First-principles data

compound  space group  case  method  distance from the Pt atom to its nearest neighbour, N (charge +2) [Å]  displacement of the Pt atom from the lattice site (charge +2) [Å]  distance from the Pt atom to its nearest neighbour, N (charge +1) [Å]  displacement of the Pt atom from the lattice site (charge +1) [Å]  distance from the Pt atom to its nearest neighbour, N (charge 0) [Å]  displacement of the Pt atom from the lattice site (charge 0) [Å]
Si2CN4  Aea2  Pt on Si's site  DD-RSH-CAM  1.86  0.28  1.91  0.36  1.96  0.41